With HSE06+BSE, we obtain for ZnHfO3 (R-3) an index of refraction at 589 nm (excitons included) of 2.175.